Calculated properties

[r²SCAN+rVV10] MnK₂H₆(110) (#225), 11.4 Å film: max. atomic spin moment ms = 2.566 Bohr magnetons
[PBEsol] spinel MnYb₂Se₄: max. atomic spin moment ms = 3.732 Bohr magnetons
[r²SCAN] VMo₂WTe₈ (#187): max. atomic spin moment ms = 1.239 Bohr magnetons
[r²SCAN] KRhF6 (R-3m), (11-20) surface, 3.8 Å film: max. atomic spin moment ms = 1.278 Bohr magnetons